1. amorphous Al2O3 with 7.2 OH per nm², reaction [C6H6N]* + Mo(cht)(CO)3 → [C6H6N]Mo(cht)(CO)2* + CO (Mo(cht)(CO)3 = tricarbonyl(cycloheptatriene)molybdenum) at a full inhibitor layer of aniline (bound by aniline + OH* → C6H6N* + H2O; 4.5 per nm²), 1.11 nm² cell, gas at 10 Pa: transition-state theory on optB88-vdW//r2SCAN+rVV10 (remark: not checked against measurements; from a constrained structure, not a true saddle; one patch of a glass that a learned potential made; the slab has a lower form; with estimated vibrations) Arrhenius parameter Ea for the rate constant from the adsorbed state at 250 °C 5.81 eV, base-10 logarithm of the unimolecular rate constant from the adsorbed state in s⁻¹ at 250 °C -44.2, base-10 logarithm of the reactive sticking coefficient, 250 °C -56.1